Ga3Se4 in Cc | r2SCAN+rVV10 | mass density 4.97 g/cm3 | ΔE vs. competing phases 61 meV atom⁻¹ | cohesive energy per atom 3.47 eV per atom
CoCrZrO5 in No. 14 | r2SCAN+U | formation energy from the elements -2.5 eV per atom
Y4Mn3Ga4Al in R3m, double counting: fixed, kelvin: 600 | r2SCAN+DMFT at 600 K with a fixed double counting | magnetic-ion character at the poorer band edge in DMFT, set to 0 if gapless or if a wide band determines the gap 0.00 %
Ga(CO3)F in No. 62 | PET-MAD, harmonic, on a structure that the potential relaxed and DFT didn't | lowest Γ-point optical phonon frequency from a machine-learned potential (negative if imaginary) 50 1/cm | ML-potential frequency of the top Gamma-point phonon excluding the LO shift 1575 1/cm | lowest phonon frequency at cell-doubling wavevectors from a machine-learning potential (negative if imaginary) 46 1/cm | largest imaginary phonon frequency from a machine-learning potential (given as negative, 0 if none) 0 1/cm | MLIP maximum phonon frequency 1611 1/cm | average phonon frequency from a machine-learning interatomic potential 536 1/cm
Ti5Co8Cu2In5 in No. 87 | r2SCAN meta-GGA | atomic volume 14 Å³ per atom
Sr10Ni5O19 in No. 71 | r2SCAN+U (remark: the magnetic order is undecided) | largest local moment 0.92 μ_B | saturation magnetisation μ_0M_s 0.05 T | absolute spin polarisation at the Fermi level 98 % | ferromagnetic stabilization energy relative to the lowest competing magnetic order 2 meV per magnetic atom
BePdF6 in No. 14 | HSE06 hybrid DFT | theoretical Eg 3.6 eV
LaMn3AlN4 in I41/a | HSE06 hybrid DFT | theoretical Eg^dir 0.99 eV | mass density 5.71 g/cm3
Rh4SbTe3 in No. 187 | r2SCAN meta-GGA | mass density 9.62 g/cm3 | ΔE vs. competing phases 40 meV atom⁻¹ | cohesive energy per atom 4.28 eV per atom | total DOS at the Fermi energy 0.47 per eV per atom
SrMgFe4O8 in No. 162 | HSE06 hybrid DFT | formation energy from the elements -2.1 eV per atom
FePd5Si3 in No. 38 | r2SCAN meta-GGA | bulk elastic modulus 181 GPa
Sr8ScAl3Ru4O24 in No. 221 | r2SCAN+U | net magnetization μ₀M with unconstrained spin directions 0.01 T | EFM − E_min (minimum over collinear and non-collinear orders) 64 meV per magnetic atom